Formula  Space group  experimental value  Method  Result
hexagonal Ca₃N₂  P6₃/mmc  Ca3N2 (Ia-3): formation enthalpy = -430 kJ/mol, or -0.89 eV/atom  r²SCAN  formation enthalpy -0.87 eV/atom
monoclinic NiTi₆N₇(101̄) slab  C2/m  -  r²SCAN  E_surf 1.57 J/m^2